Simulation summary

| Formula | Space group | Theory | Average atomic basin volume of potassium from Bader analysis [Å^3] | Average atomic basin volume of silver from Bader analysis [Å^3] | Average atomic basin volume of aluminum from Bader analysis [Å^3] | Average atomic basin volume of chlorine from Bader analysis [Å^3] |
|---|---|---|---|---|---|---|
| KAgAl2Cl8 | R-3 | r2SCAN+rVV10 | 23.3 | 19.5 | 4.5 | 31.6 |